First-principles data

crystal, space group, system, theory, remark, result
Ruddlesden-Popper Ba2ZrO4, I4/mmm, -, r2SCAN, -, thermal pressure at 300 K (a) 3.5 MPa/K; thermal pressure at 300 K (b) 3.5 MPa/K; thermal pressure at 300 K (c) 3.7 MPa/K
BaAgAs, P63/mmc, -, r2SCAN+SOC, "The undoped crystal's own electrons and holes change the coefficient by 10 μV/K or more up to 10¹⁸ per cm³ at 600 K and up to 10¹⁹ at 900 K, and the second set's often at heavier doping and lower temperature too. Those values hang on the gap, and on giving electrons and holes the same relaxation time. r2SCAN usually makes a gap too narrow. HSE06 gives these bands a gap of 0.65 eV", "undoped conductivity over relaxation time (a, 300 K) 0.00075 ×10¹⁸ per Ω m s; undoped conductivity over relaxation time (a, 600 K) 0.12 ×10¹⁸ per Ω m s; undoped conductivity over relaxation time (a, 900 K) 0.96 ×10¹⁸ per Ω m s; undoped conductivity over relaxation time (c, 300 K) 0.00012 ×10¹⁸ per Ω m s; undoped conductivity over relaxation time (c, 600 K) 0.022 ×10¹⁸ per Ω m s; undoped conductivity over relaxation time (c, 900 K) 0.17 ×10¹⁸ per Ω m s"
Hg3Te2S, Cmc21, -, r2SCAN+rVV10, -, states at Fermi level with spin-orbit coupling 0.00 per eV per atom
ordered Mg0.125Zn0.875Se, F-43m, holes, r2SCAN+SOC, -, Seebeck coefficient at 300 K (doping 1e+18 per cm³) 511 μV/K; Seebeck coefficient at 300 K (doping 1e+19 per cm³) 315 μV/K; Seebeck coefficient at 300 K (doping 1e+20 per cm³) 140 μV/K; Seebeck coefficient at 300 K (doping 1e+21 per cm³) 49 μV/K